Simulation summary

With hybrid DFT (HSE06), we obtain for Zn substituting for Al (9-fold site) in LaIrAl6 (space group P4/mmm) (1 in 24) a substitution energy of 0.66 eV.